DFT results

- CdIn4SSb4 (Cm, monoclinic), germanium atom occupying an antimony lattice site (site 4 of 4), 1 in 12: r2SCAN meta-GGA lattice constant a 7.851 Å, lattice constant b 4.535 Å, mean distance from the doped site to its 4 nearest neighbours 2.616 Å, change in volume per atom -1.398 %
- BiNbTi6 (Amm2, orthorhombic), lead atom occupying a bismuth lattice site, 1 in 4: r2SCAN meta-GGA lattice constant a 4.515 Å, lattice constant b 6.751 Å, lattice constant c 9.475 Å, mean distance from the doped site to its 14 nearest neighbours 3.104 Å, change in volume per atom -0.159 %
- AgAl2Cu2 (P4/mbm, tetragonal): r2SCAN meta-GGA lattice constant a 7.178 Å, lattice constant c 2.748 Å
- Rb2Na2ThO4 (C2/m), Pb substituting for Na, 1 in 6: r2SCAN meta-GGA lattice constant a 13.29 Å, lattice constant b 3.710 Å, lattice constant c 9.155 Å, mean distance from the doped site to its 4 nearest neighbours 2.362 Å, change in volume per atom 3.218 %
- orthorhombic CaZrO3 (Pnma), K substituting for Zr, 1 in 8: HSE06 hybrid DFT lattice constant a 5.811 Å, lattice constant b 8.156 Å, lattice constant c 5.637 Å, mean distance from the doped site to its 6 nearest neighbours 2.489 Å, change in volume per atom 3.979 %
- Pt3Si2Sr (P6/mmm, hexagonal), antimony atom occupying a silicon lattice site, 5.56% Sb: r2SCAN meta-GGA lattice constant a 5.798 Å, lattice constant c 3.711 Å, mean distance from the doped site to its 6 nearest neighbours 2.722 Å, change in volume per atom 2.719 %
- AgFe2Pd6 (C2/m, monoclinic): r2SCAN meta-GGA lattice constant a 8.781 Å, lattice constant b 3.975 Å, lattice constant c 8.174 Å, density 10.76 g/cm³, mean distance to the nearest neighbour 2.606 Å, β of the conventional cell 111.8 °
- BiHf2NaO6 (Imm2, orthorhombic): r2SCAN meta-GGA lattice constant a 5.769 Å, lattice constant b 7.958 Å, lattice constant c 5.746 Å